| Compound | Space group | Case | Method | Remark | Substitution energy E_sub [eV] |
|---|---|---|---|---|---|
| SrPtPd2As | C2/m, monoclinic | Ca incorporated on the Sr sublattice (Ca_Sr), on 1 of 6 sublattice sites | OFR2 | doubtful: it includes the strain energy of another functional's geometry | 0.0 |
| Ruddlesden-Popper Sr2TiO4 | I4/mmm | Co substituting for Ti, 1 in 5 | HSE | doubtful: it includes the strain energy of another functional's geometry | 7.5 |
| HfSn3S7Te | P3m1, trigonal | In incorporated on the Hf sublattice (In_Hf), on 1 of 4 sublattice sites | HSE06+D3(BJ) | - | 4.4 |
| Sr2Zr3O8 | C2/m, monoclinic | S incorporated on the O sublattice (S_O) (site 1 of 3), on 1 of 16 sublattice sites | WC | doubtful: it includes the strain energy of another functional's geometry | 2.9 |
| MgZnGa | P-6m2 | In substituting for Zn, 1 in 12 | GGA-PBEsol | doubtful: the cell's symmetry or starting geometry may have kept it from a lower structure | 0.3 |
| epsilon-InSe | - | Au incorporated on the In sublattice (Au_In) (site 2 of 2), on 1 of 16 sublattice sites | HSE | doubtful: it includes the strain energy of another functional's geometry | 2.3 |
| Zr5Sn3 | P6_3/mcm, hexagonal | Cd incorporated on the Sn sublattice (Cd_Sn), on 1 of 12 sublattice sites | HSE | doubtful: it includes the strain energy of another functional's geometry | 1.7 |
| cubic Laves phase YCo2 | Fd-3m | Ca substituting for Y, 1 in 8 | PET-OMat-S (machine-learned potential) | - | 0.8 |
| KInP2S7 | C2, monoclinic | Ge incorporated on the P sublattice (Ge_P), on 1 of 6 sublattice sites | GGA-PBEsol | - | 0.9 |
| Ca2Ir3PtSi4 | C222 | Al substituting for Si (site 2 of 3), 1 in 12 | r²SCAN | - | -0.1 |
| V2AlC MAX phase | P6_3/mmc, hexagonal | Mg incorporated on the vanadium sublattice (Mg_V), on 1 of 16 sublattice sites | GGA-PBEsol | - | 2.2 |
| LaPdGa2Si | C2, monoclinic | In incorporated on the Si sublattice (In_Si), on 1 of 5 sublattice sites | optB88-vdW | doubtful: it includes the strain energy of another functional's geometry | 0.4 |
| TiV5Pd2 | P-4m2 | Ta substituting for Ti, 1 in 4 | GGA-PBEsol | - | 0.5 |
| TlCoB2O6 | R-3 | Rh substituting for Co, 1 in 4 | GGA-PBEsol | - | 0.6 |
| D019 WIr3 | P6_3/mmc, hexagonal | Zr incorporated on the W sublattice (Zr_W), on 1 of 6 sublattice sites | BLYP | doubtful: it includes the strain energy of another functional's geometry | -2.0 |
| In3AlP2As2 | Cmm2 | Sn substituting for As, 1 in 8 | optB88-vdW | doubtful: it includes the strain energy of another functional's geometry | 1.7 |